First-principles data

PET-OMAD-S (machine-learned potential) predicts that RbNbI5Cl (P1) has a transverse speed of sound in a polycrystal of 0.867 km/s and an elastic Debye temperature of 86.23 K.